Simulation summary

compound  system  method  remark  log10 of the defect's diffusivity in cm²/s (charge +1, at 100 °C)  log10 of the defect's diffusivity in cm²/s (charge +1, at 200 °C)  log10 of the defect's diffusivity in cm²/s (charge +1, at 300 °C)  log10 of the defect's diffusivity in cm²/s (charge +1, at 400 °C)
hydrogen interstitial (H_i) in a-InGaZnO4 quenched at a rate of 270 K/ps  simulation cell of 168 atoms, sample ID 4  HSE06 + transition-state theory with r2SCAN prefactors  a learned potential made the glass; the activation energy is too high, to judge by measurements; the highest saddle's energy is only estimated  -20.6  -16.6  -14.1  -12.3